TiNiAl2 in P4/mmm by PBEsol → resistivity times mean free path, ρλ (in the basal plane) 11.62 10⁻¹⁶ Ω m², resistivity times mean free path, ρλ (along c) 13.75 10⁻¹⁶ Ω m²
LaAuSb in P6_3mc by PBEsol (remark: doubtful: two programs disagree under PBEsol) → resistivity times mean free path, ρλ (in the basal plane) 81.27 10⁻¹⁶ Ω m²